{"formula": "RbMg₄Sb₃", "sg": "P4/mmm", "xc": "r²SCAN", "remark": "without LO-TO splitting", "top zone-centre optical mode [cm-1]": 278}